Simulation summary

r2SCAN+rVV10 predicts that Na3CdIn3Br8 [R-3m, no. 166] has a CBM effective mass of 0.61 m₀. r2SCAN+rVV10 predicts that Ba2Y3Se6 [C2/m, no. 12] (remark: metallic, and in good metals electrons carry most of the heat) has a Pugh's ratio B/G of 1.71, a longitudinal acoustic velocity of 4.19 km/s, a transverse wave speed c_T of 2.40 km/s, an average elastic wave velocity v_m of 2.67 km/s, a Debye temperature θ_D of 254 K and a glass limit of κ_lat of 0.51 W/(m·K). r2SCAN+rVV10 gives SrHgGeSe4 [Ama2, no. 40] a Pugh's ratio B/G of 1.94, a longitudinal acoustic velocity of 3.25 km/s, a transverse wave speed c_T of 1.80 km/s, an average elastic wave velocity v_m of 2.00 km/s, a Debye temperature θ_D of 197 K and a glass limit of κ_lat of 0.42 W/(m·K). r2SCAN meta-GGA gives Ti6FeNi [I4/mmm] a DOS at the Fermi level of 0.94 per eV per atom. r2SCAN meta-GGA predicts that Ba3Mg3Ag8 [Immm, no. 71] has a calculated E_gap of 0.00 eV. r2SCAN meta-GGA gives L12 TiCo3 a 400–700 nm absorption cross section per volume of a sphere in water in the small-particle limit of 8.8 μm²/μm³ and a 700–1350 nm absorption cross section per volume of a sphere in water in the small-particle limit of 3.0 μm²/μm³. r2SCAN meta-GGA gives Ba3(PO4)2 [R-3m] a P–O nearest-neighbor distance of 1.54 angstrom and a Ba–O nearest-neighbor distance of 2.65 angstrom. r2SCAN meta-GGA gives TiFeIrAl [F-43m, no. 216] a calculated min. direct gap (incl. SOC) of 0.64 eV.